At the N12 level, a (001)-oriented Au4Al surface (P2_13) (d_slab = 6.9 Å) (remark: doubtful: it includes the strain energy of another functional's geometry) shows a surface energy per unit area of 1.10 J/m2. At the HSE06 level, the (001) surface of PdNiSn4 (P21/c) (10.2 Å film) shows an electronic density of states near the Fermi level (within about 0.2 eV) of 0.310 states/eV per atom. According to vdW-DF, Pb substituting for Pd in PdSe2 (Pa-3) (1 in 8) has an electronic density of states near the Fermi level (within about 0.4 eV) of 0.541 states/eV per atom. According to HSE06, a (11-20)-oriented Pb4SSe2Te surface (R3m) (d_slab = 8.7 Å) has a calculated Eg (direct) of 1.834 eV.